Simulation summary

A surface O atom (bonded to 3 Zr, and to Hf of the adsorbate; 0.5 Å below the adsorbate-free surface's top heavy atom) beside the adsorbed product of the step Hf(NMe2)3* → Hf(NMe2)2* + NMe2* (earlier: Hf(NMe2)4 dissociates at its bond to NMe2) on clean m-ZrO2(-111) (areal coverage of 0.75 per square nanometer) was studied in HSE06 ΔSCF on r2SCAN+rVV10 geometries (remark: its lab check passed, but had no case like this; the product may have lower forms), where its O 1s BE (vs. E_vac of the adsorbate-free surface, one-point calibration to experiment) equals 536.07 eV and its XPS chemical shift of O 1s from the substrate component equals 0.89 eV.
Within PBEsol ΔSCF on r2SCAN+rVV10 geometries, a surface O atom (bonded to Si, and to Ni of the adsorbate; 0.2 Å below the adsorbate-free surface's top heavy atom) beside the adsorbed product of the step O-H* + Ni(acac)2 → O-Ni(acac)* + Hacac on (101)-oriented α-cristobalite SiO2 with a single-silanol surface concentration of 4.9 × 10¹⁴ cm⁻² (areal coverage of 0.61 per square nanometer) (remark: its lab check passed, but had no case like this; the product may have lower forms) is found to have an O 1s BE (vs. E_vac of the adsorbate-free surface, one-point calibration to experiment) of 535.93 eV and a XPS chemical shift of O 1s from the substrate component of -2.01 eV.
Within r2SCAN ΔSCF on r2SCAN+rVV10 geometries, a surface O atom (bonded to 3 Hf, and to Si of the adsorbate; 0.5 Å below the adsorbate-free surface's top heavy atom) beside intact adsorbed Si(OEt)4 on clean m-HfO2(-111) (areal coverage of 0.76 per square nanometer) (remark: its lab check passed, but had no case like this) is found to have an O 1s BE (vs. E_vac of the adsorbate-free surface, one-point calibration to experiment) of 536.25 eV, a XPS chemical shift of O 1s from the substrate component of 0.76 eV, an initial-state term of ΔEB(O 1s) relative to the substrate line of 0.26 eV and a final-state term of ΔEB(O 1s) relative to the substrate peak of 0.50 eV.
Within HSE06 ΔSCF on r2SCAN+rVV10 geometries, a surface O atom (bonded to H and 2 Al, and to Co of the adsorbate; donating an H bond to O; 0.1 Å above the adsorbate-free surface's top heavy atom; one of 2 alike) beside the adsorbed product of the step O-H* + CoCp2 → O-Co(C5H5)* + CpH on hydroxylated α-Al2O3(0001) slab carrying 15.3 bridging OH groups per square nanometer of surface (areal coverage of 0.73 per square nanometer) (remark: its lab check passed, but had no case like this; the program warned about the relaxation's electronic state; the product may have lower forms) is found to have an O 1s BE (vs. E_vac of the adsorbate-free surface, one-point calibration to experiment) of 535.56 eV and a XPS chemical shift of O 1s from the substrate component of 1.40 eV.